Within Boltzmann equation in r2SCAN+U, Rb₂NaVOF₅ (I4mm) (temperature: 300) is found to have a mean relative phonon linewidth at 300 K (BTE, r2SCAN+U) of 4.63 % and a relative contribution of phonon coherences to the lattice thermal conductivity at 300 K (BTE, r2SCAN+U) of 9.49 %.